Calculated properties

Q: What does r²SCAN+rVV10 give for Fm-3m Al(100) on P41212 TeO2(100) (remark: this method failed a lab check: work of separation)?
A: The work of separation is 2.51 J/m².

Task: estimate the r²SCAN with HSE06 band edges result for VPt2/c-BN(110) (remark: this method failed its lab check).
Answer: electron barrier 3.32 eV and hole barrier 2.46 eV

Task: estimate the r2SCAN meta-GGA result for TiSi on c-BN(110).
Answer: interface energy 2.90 J/m²

Q: What does r²SCAN+rVV10 with HSE06 band edges give for Im-3m Fe(100) on Ibam SiS2(010) (remark: this method failed a lab check: a barrier's change between two metals on one substrate)?
A: The electron barrier is 2.31 eV and the hole barrier is 1.57 eV.